r2SCAN meta-GGA predicts that hexagonal LiPt in P-6m2 has a fraction of daylight transmitted by a 10-nm-thick film of 41 %.
r2SCAN+rVV10 predicts that monoclinic SnSbTe4 in C2/m has a fraction of daylight transmitted by a 10-nm-thick film of 21 %.